r²SCAN predicts that an O atom (bonded to 1 Ga and 3 Zn; 3.85 Å from the defect) at an O vacancy holding one H (charge -1; as H on metal; the missing O was bonded to 1 In, 1 Ga and 1 Zn; nearest metals Ga at 1.8 Å, Zn at 2.0 Å, In at 2.5 Å, Zn at 3.0 Å and Zn at 3.3 Å) in amorphous In-Ga-Zn oxide (In:Ga:Zn = 2:1:2) (remark: not checked against measurements; a learned potential made the glass; it may ionize in a larger cell; metals trap two of the electrons, and in HSE06 such forms are almost never as stable as charge +1; includes a lasting rearrangement of the glass; without the cell's charged background, about 0.2 eV higher per unit of positive charge; with the core hole its sign may differ) has an initial-state contribution to the O 1s binding energy shift from the average over O atoms in the defect-free film of 0.33 eV and an O 1s binding energy shift without final-state effects, relative to the same atom in the absence of the defect of -0.02 eV.
r²SCAN gives an O atom (bonded to 2 In and 1 Ga; to 3 In and 1 Ga without the defect; 2.33 Å from the defect) at interstitial H (charge -1; as a hydroxyl; nearest metals Zn at 2.4 Å, Ga at 2.5 Å, In at 2.5 Å, In at 2.8 Å and Ga at 3.2 Å) in low-density amorphous structure of InGaZnO₄ at 5.53 grams per cubic centimetre (remark: not checked against measurements; a learned potential made the glass; metals trap two of the electrons, and in HSE06 such forms are almost never as stable as charge +1; includes a lasting rearrangement of the glass; without the cell's charged background, about 0.2 eV higher per unit of positive charge; with the core hole its sign may differ) an initial-state contribution to the O 1s binding energy shift from the average over O atoms in the defect-free film of -0.14 eV and an O 1s binding energy shift without final-state effects, relative to the same atom in the absence of the defect of -0.14 eV.
r²SCAN predicts that an O atom (bonded to 1 Ga and 2 Zn; 3.95 Å from the defect) at an O vacancy (charge +2; the missing O was bonded to 4 Zn; nearest metals Zn at 2.2 Å, Zn at 2.3 Å, Zn at 2.5 Å, Zn at 2.6 Å and Zn at 2.7 Å) in a-In–Ga–Zn–O with cation ratio In:Ga:Zn = 1:3:6 (remark: not checked against measurements; a learned potential made the glass; without the cell's charged background, about 0.2 eV higher per unit of positive charge; with the core hole its sign may differ) has an initial-state contribution to the O 1s binding energy shift from the average over O atoms in the defect-free film of -0.03 eV and an O 1s binding energy shift without final-state effects, relative to the same atom in the absence of the defect of 0.09 eV.
r²SCAN gives an O atom (bonded to 3 In and 1 Zn; 2.72 Å from the defect) at interstitial H (charge -1; as a hydroxyl; nearest metals Zn at 2.4 Å, Zn at 2.5 Å, In at 2.6 Å, In at 2.6 Å and In at 3.1 Å) in a-In–Ga–Zn–O with cation ratio In:Ga:Zn = 5:1:6 (remark: not checked against measurements; a learned potential made the glass; it may ionize in a larger cell; metals trap two of the electrons, and in HSE06 such forms are almost never as stable as charge +1; includes a lasting rearrangement of the glass; without the cell's charged background, about 0.2 eV higher per unit of positive charge; with the core hole its sign may differ) an initial-state contribution to the O 1s binding energy shift from the average over O atoms in the defect-free film of -0.05 eV and an O 1s binding energy shift without final-state effects, relative to the same atom in the absence of the defect of -0.09 eV.
r²SCAN gives an O atom (bonded to 1 In and 2 Ga; 2.74 Å from the defect) at an O vacancy (charge 0; the missing O was bonded to 2 In, 1 Ga and 1 Zn; nearest metals In at 1.5 Å, In at 1.7 Å, Ga at 2.3 Å, Zn at 2.9 Å and Ga at 3.4 Å) in a-In–Ga–Zn–O with cation ratio In:Ga:Zn = 3:1:2 (remark: not checked against measurements; a learned potential made the glass; includes a lasting rearrangement of the glass; with the core hole its sign may differ) an initial-state contribution to the O 1s binding energy shift from the average over O atoms in the defect-free film of 0.04 eV and an O 1s binding energy shift without final-state effects, relative to the same atom in the absence of the defect of -0.01 eV.
r²SCAN predicts that an O atom (bonded to 3 In and 1 Ga; 3.50 Å from the defect) at interstitial H (charge -1; as a hydroxyl; nearest metals Zn at 2.4 Å, Ga at 2.5 Å, In at 2.7 Å, In at 2.7 Å and In at 2.7 Å) in a-In–Ga–Zn–O with cation ratio In:Ga:Zn = 2:1:3 (remark: not checked against measurements; a learned potential made the glass; metals trap two of the electrons, and in HSE06 such forms are almost never as stable as charge +1; includes a lasting rearrangement of the glass; without the cell's charged background, about 0.2 eV higher per unit of positive charge; with the core hole its sign may differ) has an initial-state contribution to the O 1s binding energy shift from the average over O atoms in the defect-free film of 0.42 eV and an O 1s binding energy shift without final-state effects, relative to the same atom in the absence of the defect of -0.06 eV.
r²SCAN predicts that an O atom (bonded to 3 Ga; 3.93 Å from the defect) at interstitial H (charge -1; as a hydroxyl; nearest metals Ga at 2.4 Å, Ga at 2.4 Å, Ga at 2.8 Å, Ga at 3.0 Å and Ga at 3.3 Å) in amorphous Ga2O3 (remark: not checked against measurements; a learned potential made the glass; metals trap two of the electrons, and in HSE06 such forms are almost never as stable as charge +1; includes a lasting rearrangement of the glass; without the cell's charged background, about 0.2 eV higher per unit of positive charge; with the core hole its sign may differ) has an initial-state contribution to the O 1s binding energy shift from the average over O atoms in the defect-free film of 0.49 eV and an O 1s binding energy shift without final-state effects, relative to the same atom in the absence of the defect of 0.42 eV.
r²SCAN predicts that an O atom (bonded to 2 Ga and 1 Zn; 3.37 Å from the defect) at interstitial H (charge +1; as a hydroxyl; nearest metals In at 2.5 Å, In at 2.7 Å, Ga at 3.0 Å, In at 3.2 Å and In at 3.3 Å) in a-In–Ga–Zn–O with cation ratio In:Ga:Zn = 1:4:1 (remark: not checked against measurements; a learned potential made the glass; without the cell's charged background, about 0.2 eV higher per unit of positive charge; with the core hole its sign may differ) has an initial-state contribution to the O 1s binding energy shift from the average over O atoms in the defect-free film of 0.18 eV and an O 1s binding energy shift without final-state effects, relative to the same atom in the absence of the defect of 0.02 eV.